Task: estimate the r2SCAN+rVV10 result for orthorhombic Hf₂Sb₃Te(011) surface in Pnnm.
Answer: work function φ 4.65 eV

Task: estimate the DFT-r2SCAN result for orthorhombic Al₉Nd₂Rh₃(100) surface in Cmcm.
Answer: work function φ 3.83 eV

Task: estimate the DFT-r2SCAN result for the (001) surface of LiNd2S3 in C2/m.
Answer: work function φ 2.21 eV

Q: What does DFT-r2SCAN give for orthorhombic Pd₂Y₃Zn₉(101) surface in Immm?
A: The work function φ is 3.61 eV.

Task: estimate the DFT-r2SCAN result for orthorhombic DyN₂Ta(110) surface in Pnma.
Answer: work function φ 3.17 eV

Task: estimate the DFT-r2SCAN result for tetragonal Al₃CuGd(100) surface in I4mm.
Answer: work function φ 4.16 eV

Task: estimate the DFT-r2SCAN result for cubic Ga₃Y(221) surface in Pm3̄m.
Answer: work function φ 3.77 eV

Q: What does r2SCAN+rVV10 give for rhombohedral AcGaN(0001) surface in R3̄m?
A: The work function φ is 1.86 eV.

Task: estimate the DFT-r2SCAN result for tetragonal Fe₂Ge₂Tb(102) surface in I4/mmm.
Answer: work function φ 3.80 eV

Task: estimate the DFT-r2SCAN result for orthorhombic DyNi₄Si(041) surface in Cmmm (spin-unpolarized).
Answer: work function φ 3.97 eV

Task: estimate the DFT-r2SCAN result for orthorhombic CuSc₃(021) surface in Pnma.
Answer: work function φ 3.59 eV

Q: What does DFT-r2SCAN give for monoclinic C₆Hf₅Nb(101̄) surface in C2/m?
A: The work function φ is 3.76 eV.